Computed values

Compound  Space group  System  Method  Remark  Result
CrF₂  P2₁/c  Sb_Cr center, biaxial ε∥ = -1.2% on (100), doping level 1/12  r²SCAN+rVV10  -  net spin moment of the cell 45 μB; largest spin moment on one atom 3.095 μB
LiLa₄AuO₈  Cmmm  Ba_La center (site 2 of 2), 1 in every 8 substituted  MS2  doubtful  net spin moment of the cell 0.995 μB
L21 TiRu₂Al  -  Mn_Ti center, 1 in every 8 substituted  vdW-DF-cx  -  net spin moment of the cell 2.153 μB; largest spin moment on one atom 2.433 μB
In4GaAlN6  P3m1  neutral N vacancy (site 6 of 6), 36-atom cell  DFT-HSE06  doubtful  net spin moment of the cell 0.500 μB; largest spin moment on one atom 0.049 μB
HfSiC₂  R3m  V_Si (q = 0) center, 28-atom host supercell  DFT-r2SCAN  -  net spin moment of the cell 2 μB; largest spin moment on one atom 0.309 μB
BaSrRu₂O₆  Amm2  N_O center (site 2 of 4), 1 in every 18 substituted  DFT-HSE06  doubtful  net spin moment of the cell 9 μB
scheelite HfGeO₄  -  Nb_Hf center, 1 in every 4 substituted  DFT-PBEsol  -  net spin moment of the cell 1 μB; largest spin moment on one atom 0.716 μB
Ga₂SeS  P6̄m2  Zn_Ga center (next to 1 Ga and 3 Se), 1 in every 16 substituted  DFT (LDA)  doubtful  net spin moment of the cell 0.183 μB; largest spin moment on one atom 0.034 μB
NbVO₅  Cc  Cl_O center (site 5 of 5), 1 in every 20 substituted  DFT-PBE  -  net spin moment of the cell 1 μB; largest spin moment on one atom 0.817 μB
Y4InAlN6  P3m1  neutral N vacancy (site 4 of 6), 36-atom cell  DFT-PBEsol  doubtful  net spin moment of the cell 0.402 μB; largest spin moment on one atom 0.037 μB
fluorite-type SrF₂  -  O_F center, 1 in every 16 substituted  DFT-PBEsol  -  net spin moment of the cell 1 μB; largest spin moment on one atom 0.841 μB
beta-Si₃N₄  P6₃/m  S_N center (site 1 of 2), 1 in every 24 substituted  DFT-PBEsol  -  net spin moment of the cell 1 μB; largest spin moment on one atom 0.026 μB
InSe  -  Pb_In center in a sheet, 1 in every 18 substituted  PBE+D3  doubtful  net spin moment of the cell 0.500 μB; largest spin moment on one atom 0.079 μB
Cd₂SnGeO₆  R3  V_Cd (q = 0) center (site 2 of 2), 40-atom host supercell  DFT-PBE  doubtful: the moment doesn't fit the electron count, so bands are partly filled on this k-mesh  net spin moment of the cell 1.805 μB; largest spin moment on one atom 0.169 μB
Sn₃Si₃N₈  Pm  Al_Si center (site 1 of 3), 1 in every 6 substituted  DFT-PBEsol  doubtful  net spin moment of the cell 0.101 μB; largest spin moment on one atom 0.105 μB
Ga2TeSe  P3m1  neutral Ga vacancy (site 1 of 8), 48-atom cell  r²SCAN+D3(BJ)  doubtful: the moment doesn't fit the electron count, so bands are partly filled on this k-mesh  net spin moment of the cell 0.555 μB; largest spin moment on one atom 0.039 μB
B₆P  R3̄m  V_P (q = 0) center, 28-atom host supercell  DFT-PBE  -  net spin moment of the cell 0.996 μB; largest spin moment on one atom 0.291 μB
In₃GaSe₃S  P3m1  Ga_S (q = 0) center, 32-atom host supercell  DFT (LDA)  doubtful  net spin moment of the cell 0.000 μB; largest spin moment on one atom 0.000 μB
Sc₂GaAlS₆  R3  V_Sc (q = 0) center (site 2 of 2), 30-atom host supercell  DFT-r2SCAN  doubtful: the moment doesn't fit the electron count, so bands are partly filled on this k-mesh  net spin moment of the cell 2.416 μB; largest spin moment on one atom 0.257 μB
wurtzite HgS  -  Cu_Hg center, 1 in every 18 substituted  DFT-r2SCAN  doubtful  net spin moment of the cell 0.296 μB; largest spin moment on one atom 0.097 μB
MgGe₂O₅  Pc  P_O center (site 2 of 10), 1 in every 20 substituted  PBE+D3  -  net spin moment of the cell 1 μB; largest spin moment on one atom 0.638 μB
Li2SiMoTe6  Cm  I substituting for Te (site 2 of 5), 1 in 18  DFT (LDA)  doubtful  net spin moment of the cell 0.001 μB; largest spin moment on one atom 0.000 μB
InAl₂P₃  P3m1  Pb_Al center (site 2 of 2), 1 in every 8 substituted  B3LYP  doubtful  net spin moment of the cell 0.500 μB; largest spin moment on one atom 0.059 μB
In₂AlN₃  P3m1  C_N center (site 1 of 6), with 5.56% carbon  DFT-PBE  doubtful  net spin moment of the cell 0.999 μB